First-principles data

When trigonal Sr3ZnNb2O9 (01-11) (P-3m1) (ZnNb2O6-terminated, with Sr3O3 beneath, from the bulk band edges) is calculated with r²SCAN, the IP is 6.22 eV.

We ran HSE on trigonal Ho2O2S (01-11) (P-3m1) (O-terminated, with Ho beneath, from the bulk band edges) (remark: 4f levels left out) and found that its IP is 6.06 eV.

We ran HSE on the (011) surface of LaCuTeS (P21/c) (ending in Cu over Te, from the bulk band edges) and found that its IP is 4.72 eV.

When the (100) surface of MgZn3F8 (Cm) (ending in F over Zn and F, from the bulk band edges) is calculated with r²SCAN, the IP is 8.35 eV.

We ran HSE on tetragonal Cs2PtCl4 (100) (P4/mmm) (terminated by a half layer of Cs, with 2 Cl beneath, from the bulk band edges) and found that its IP is 5.11 eV.

When the (10-11) surface of Rb4CdBr6 (R-3c) (ending in Br over half a plane of Rb and Rb, from the bulk band edges) is calculated with HSE, the IP is 6.24 eV.

When cubic GaAl3Sb4 (110) (P-43m) (GaAlSb2-terminated, with Al2Sb2 beneath, from the bulk band edges) is calculated with r2SCAN+rVV10, the IP is 5.00 eV.

When rhombohedral CdIn4P4Se (01-120) (R3m) (CdIn4P4Se-terminated, with CdIn4P4Se beneath, from the bulk band edges) is calculated with r2SCAN+rVV10, the IP is 5.40 eV.